Simulation summary

DFT-HSE06 run on Ti8CN4 (#166), point defect Ar_i^{×}, 26 atoms per supercell finished: density of electronic states g(E) within roughly 0.4 eV on either side of the Fermi level = 0.404 states/eV per atom
DFT-r2SCAN run on NiGa4Al (#140), point defect Zn_Ga, on 1 of 16 sublattice sites (remark: doubtful) finished: density of electronic states g(E) within roughly 0.4 eV on either side of the Fermi level = 0.262 states/eV per atom
rSCAN run on Fe3CoN4 (P-43m) finished: density of electronic states g(E) within roughly 0.4 eV on either side of the Fermi level = 0.540 states/eV per atom
DFT-HSE06 run on Pd2Ge (#139) finished: density of electronic states g(E) within roughly 0.4 eV on either side of the Fermi level = 0.260 states/eV per atom